DFT results

| crystal | case | functional | remark | result |
|---|---|---|---|---|
| SiO2(101) (α-cristobalite, 4.9 single silanols/nm²) | band of the Si-O stretch of O bonded to Hf and Si (mixed with the Hf-O stretch of O bonded to Hf and Si; one mode per cell) at the reacting site after the step O-HfCl3* + H2O → O-HfCl2(OH)* + HCl (earlier: HfCl4 binds at O-H and loses Cl as HCl), 1.6 nm² cell | r2SCAN+rVV10 | the product may have lower forms | mean bond distance of the stretching bonds 1.622 angstrom; Cartesian spring constant between the bonded atoms along the internuclear axis 23.7 eV/Å²; weight of the assigned motion in the band 44 % |
| w-GaN:Y with Y at 33.3% of cation sites | stress-free, one quasi-random Ga32Y16N48 cell, lowest unconstrained path found for polarization reversal in 48 formula units | r2SCAN+rVV10 | not checked against measurements | energy barrier to polarisation reversal, ΔEb 52.6 meV per formula unit |